Simulation summary

DFT-r2SCAN run on Ti2AlC (P63/mmc), Nb on Ti's site finished: QTAIM atomic charge q(Nb) = 1.08 e, Nb magnetic moment = 0 μB, trace of the relaxation volume tensor = 1.6 Å3, d_min(Nb-C) = 2.15 Å
DFT-r2SCAN run on IrAl (No. 221), Nb diffusion via vacancies, occupying the Al lattice site, associated with a missing Al atom finished: Q_Bader(Nb), lowest-energy state = 1.60 e, magnetic moment of Nb in the lowest-energy state = 0 μB, defect-induced volume change upon relaxation, lowest-energy state = 0.5 Å3, closest Nb-Ir contact in the lowest-energy structure = 2.59 Å, closest Nb-Al contact in the lowest-energy structure = 3.02 Å
r2SCAN+rVV10 run on single Nb atom on Se-deficient freestanding monolayer InSe, one Se atom removed from the top surface, adsorption site on approach from below finished: Bader effective charge of Nb, positive for electron loss = 1.06 e, μ_Nb (Hirshfeld) = 2.61 μB, net spin moment = 3 μB, shortest Nb–Se interatomic distance = 2.55 Å
DFT-r2SCAN run on Ni3Si (No. 221), Nb diffusing interstitially finished: net Bader charge of the Nb atom in the transition state = 1.18 e, magnetic moment of Nb at the transition state = 0 μB, transition-state relaxation volume = 32.0 Å3, d_min(Nb-Ni) at the TS = 2.18 Å, d_min(Nb-Si) at the TS = 2.36 Å